Within ωB97X-D3(BJ), the reactant complex of the gas-phase protolysis TiI4 + CH3C(O)OH → Ti(CH3C(O)O)I3 + HI (singlet) is found to have a H–I distance (bond formed in the reaction) of 2.44 Å and a Mayer bond order of the new H–I bond made by the reaction of 0.17.